DFT results

The reaction Hf(NMe2)4 → HfC8H24N4(H)* (in which the surface's O-H bond parts, with what it took from the surface in brackets; Hf(NMe2)4 = tetrakis(dimethylamido)hafnium) at a full inhibitor layer of 1-hexyne (bound by BuCCH + OH* → C6H9* + H2O; 5.0 per nm²) on a-HfO2 (6.7 OH/nm²) (surface cell area 1.19 nm²) was studied in ωB97M-V//r2SCAN+rVV10 (remark: not checked against measurements; a product has no bond to the surface, and might desorb; one patch of a glass that a learned potential made; the inhibitors move aside, over an unknown barrier), where its reaction energy from the separated reactants to the adsorbed products equals 1.47 eV.